{"formula": "Ba2Y2O5", "sg": "No. 55", "xc": "r2SCAN meta-GGA", "remark": "or more", "largest principal effective mass of holes [mₑ]": 50}
{"formula": "Sr7Cu8InO16", "sg": "I-4m2", "xc": "r2SCAN+U", "B0 [GPa]": 118}